According to r2SCAN, a (110)-oriented tetragonal Ta₅W₄ surface (space group I4/mmm) has a workfunction of 4.87 eV.

At the r2SCAN level, a (001)-oriented orthorhombic Cu₃Ga surface (space group Pmmn) shows a workfunction of 4.59 eV.

At the r2SCAN level, the (110) surface of Pr3InO (space group Pm-3m) shows a workfunction of 2.84 eV.

According to r2SCAN, the (100) surface of CaIrGe2 (space group Immm) has a workfunction of 3.87 eV.

According to r²SCAN+rVV10, a (111)-oriented CrB-type vanadium monoboride surface has a workfunction of 4.72 eV.

According to r²SCAN+rVV10, the (100) surface of PdSnSe2 (space group C2/m) has a workfunction of 4.83 eV.

At the r2SCAN level, a (101)-oriented monoclinic Sc₇Pt₂S₂ surface (space group C2/m) shows a workfunction of 3.55 eV.

According to r2SCAN, the (130) surface of K2Cu5Te5 (space group Cmcm) has a workfunction of 4.49 eV.